orthorhombic Ca5PdGa2 in Fmmm / DFT-PBEsol (remark: doubtful: the k-mesh, or the interpolation on it, may be too coarse) / unit-cell parameter a 10.62 Å / length of lattice vector b 10.66 Å / unit-cell edge length c 15.26 Å
tetragonal ordered Ba0.8Ca0.2F2(1 0 1) surface in I4/m, slab thickness = 10.2 Å / HISS+SOC / calculated minimum direct energy gap 8.342 eV
monoclinic VFeMo6B8 in Cm / DFT-PBEsol / total magnetic moment per atom 0.11 Bohr magnetons per atom
tetragonal RuPt4Pd(1 1 0) surface in P4/mmm, slab thickness = 7.7 Å / r2SCAN+D3(BJ) / surface energy per unit area 2.73 J/m^2
tetragonal Ru2NiCu in P4/mmm / DFT-PBEsol (remark: without LO-TO splitting) / maximum zone-center phonon frequency (no LO-TO splitting) 252 cm-1
tetragonal LaGe2NbO8 in I-4, neutral V_{Nb} center, 60-atom host supercell, chemical potentials taken from the elemental phases / TM (remark: doubtful: it includes the strain energy of another functional's geometry) / defect formation enthalpy ΔH_f 13.43 eV
TaMn2Ga in Fm-3m, Nb substituting for Ta, 1 in 8 / DFT-PBEsol / DOS near E_F (about ±0.4 eV) 0.768 states/eV per atom / spin polarization P close to the Fermi level -74.16 % / net spin magnetic moment per cell 15.74 μ_B / max. atomic spin moment m_s 1.158 μ_B
monoclinic Sc4Rh8Zn2InGe in C2/m / DFT (LDA) / calculated electronic band gap 0.00 eV